Calculated properties

## Pd$_{3}$Te in No. 82
r²SCAN results
hyperbolic bandwidth: 0.00 eV
C* (CIE L*C*h): 4
CIE 1976 lightness (L*): 76
a*: 3
b* (yellowness/blueness): 3
lowest of the three principal plasma energies: 1.83 eV

## CsZnScS3 in Cmcm
r²SCAN results
magnetic moment: 0.00 μB per atom

## CuZn$_{2}$F$_{5}$ in No. 63
r2SCAN0 results
calculated lowest direct bandgap: 3.22 eV
mass per unit volume: 4.98 g/cm3
energy above the convex hull of competing phases: 145 meV atom⁻¹

## Ba2PdGe3 in Fmmm
r²SCAN results
minimum Grüneisen parameter of zone-center modes above 50 cm⁻¹: -1.63
mode Grüneisen parameter of the highest-frequency zone-center phonon: 2.06
pressure coefficient of the highest zone-center phonon frequency: 8.46 cm⁻¹ per GPa
frequency of the highest optical mode at q = 0 neglecting LO–TO splitting: 218 cm⁻¹
pressure coefficient of the highest-frequency Raman mode: 7.57 cm⁻¹ per GPa
bulk modulus under hydrostatic pressure: 53 GPa

## TiGeO$_{4}$ in No. 113
HSE06 results
calculated VBM–CBM gap: 3.30 eV

## Rb$_{2}$LaCl$_{5}$ in No. 62
r²SCAN results
max. principal κ$_{L}$ (300 K, BTE, r2SCAN): 0.71 W/(m K)

## ordered In$_{0.5}$Al$_{0.5}$O in No. 33
r2SCAN+rVV10 results
E$_{form}$: -2.29 eV/atom

## Sn$_{3}$Te$_{4}$ in No. 166
r2SCAN+rVV10 results
G: 10 GPa
E-modulus: 27 GPa